Computed values

| compound | space group | system | method | remark | result |
|---|---|---|---|---|---|
| Hf2SnS4Se2 | P3m1 | at 0.5 GPa | HSE06+D3 | - | effective mass of electrons 0.47 m_0 |
| Ga2B4N3As3 | Amm2 | - | HSE06+D3(BJ) | doubtful: it includes the strain energy of another functional's geometry | heat of formation 0.1 eV atom⁻¹ |
| zinc polonide (ZnPo) | P6_3mc, #186 | - | r2SCAN | - | compression modulus 42 GPa |
| Ga4B2As5Sb | P3m1, #156 | - | BEEF-vdW | without LO-TO splitting | ω_max(Γ) 626 1/cm |
| Co2AgCu3Al2 | R3m, #160 | - | LDA | - | computed electronic band gap 0.0 eV |
| HfTaNb2Ni4Si8 | I4mm, #107 | spins alternating (101) planes | r2SCAN | - | magnetization M 0.0 μB per atom |
| ordered Mg0.5Hg0.5Te | C2/c, #15 | - | MACE-MPA-0+D3(BJ) (machine-learned potential) | - | arithmetic mean of the Voigt and Reuss shear moduli 6.40 GPa; polycrystalline Young's modulus (Hill) 16.71 GPa; Hill-averaged Poisson ratio 0.306; polycrystalline P-wave velocity 1.846 km/s; aggregate shear-wave velocity VS 0.975 km/s; Debye temperature ΘD from the average sound velocity 104.9 K |
| Al5PtCo2 | I4/mmm | - | EAM (force field) | doubtful: it relaxed to a cell whose proportions differ from the given one's by over 8% | lowest optical phonon frequency at Γ (imaginary shown as negative) 95.07 1/cm |